reduced-density amorphous InGaZnO₄ (ρ = 5.53 g cm⁻³), O atom (bonded to 1 In, 1 Ga and 1 Zn; 3.26 Å from the defect) at an O vacancy (charge +2; the missing O was bonded to 1 In, 1 Ga and 1 Zn; nearest metals Zn at 2.4 Å, In at 2.5 Å, Ga at 2.7 Å, Zn at 3.0 Å and In at 3.2 Å) by HSE06 on r2SCAN geometries (remark: such values missed their lab check; a learned potential made the glass) -> C_Q(¹⁷O) 5.82 MHz
amorphous oxide with a metal composition of In:Ga:Zn = 3:1:2, O atom (bonded to 2 In and 1 Ga at 1.82 to 2.08 Å), quenched structure 2, no defects by r2SCAN with semicore states (remark: such values missed their lab check; a learned potential made the glass) -> C_Q(¹⁷O) 5.72 MHz
amorphous oxide with a metal composition of In:Ga:Zn = 10:1:1, O atom (bonded to 4 In; to 3 In without the defect; 3.06 Å from the defect) at interstitial H (charge -1; as H on metal; nearest metals In at 1.8 Å, In at 2.0 Å, Ga at 3.2 Å, In at 3.3 Å and Zn at 3.5 Å) by HSE06 on r2SCAN geometries (remark: such values missed their lab check; a learned potential made the glass; usually not the lowest form at this charge) -> C_Q(¹⁷O) 2.47 MHz
amorphous In-Ga-Zn oxide (In:Ga:Zn = 3:2:1), O atom (bonded to 2 In and 2 Ga at 1.87 to 2.39 Å), defect-free, quenched sample 1 by r2SCAN (remark: such values missed their lab check; a learned potential made the glass) -> C_Q(¹⁷O) 2.48 MHz, asymmetry parameter η of the electric field gradient tensor 0.81
amorphous In-Ga-Zn oxide (In:Ga:Zn = 1:2:1), O atom (bonded to 2 Ga and 2 Zn; 3.35 Å from the defect) at an O vacancy holding one H (charge -1; as H on metal; the missing O was bonded to 3 Ga; nearest metals In at 1.6 Å, Zn at 1.7 Å, In at 2.6 Å, Ga at 2.7 Å and Zn at 3.9 Å) by HSE06 on r2SCAN geometries (remark: such values missed their lab check; a learned potential made the glass; metals trap two of the electrons, and in HSE06 such forms are almost never as stable as charge +1; the sign means little, as η is near 1) -> C_Q(¹⁷O) -4.22 MHz
amorphous oxide with a metal composition of In:Ga:Zn = 3:1:1, O atom (bonded to 1 In, 1 Ga and 1 Zn; to 2 In, 1 Ga and 1 Zn without the defect; 2.15 Å from the defect) at an O vacancy (charge +2; the missing O was bonded to 2 In, 1 Ga and 1 Zn; nearest metals Zn at 2.1 Å, In at 2.5 Å, In at 2.5 Å, Ga at 2.7 Å and In at 3.5 Å) by r2SCAN (remark: such values missed their lab check; a learned potential made the glass; includes a lasting rearrangement of the glass) -> C_Q(¹⁷O) 4.84 MHz, asymmetry parameter η of the electric field gradient tensor 0.24
a-Ga-Zn-O (cation ratio Ga:Zn = 2:1), O atom (bonded to 2 Ga and 1 Zn; 3.88 Å from the defect) at interstitial H (charge +1; as a hydroxyl; nearest metals Zn at 2.2 Å, Zn at 2.4 Å, Zn at 2.5 Å, Ga at 2.7 Å and Zn at 2.9 Å) by r2SCAN (remark: such values missed their lab check; a learned potential made the glass) -> C_Q(¹⁷O) 4.32 MHz, asymmetry parameter η of the electric field gradient tensor 0.27
amorphous oxide with a metal composition of In:Ga:Zn = 2:1:1, O atom (bonded to 2 In and 1 Ga at 1.86 to 2.18 Å), quenched structure 3, no defects by r2SCAN with semicore states (remark: such values missed their lab check; a learned potential made the glass) -> C_Q(¹⁷O) -4.64 MHz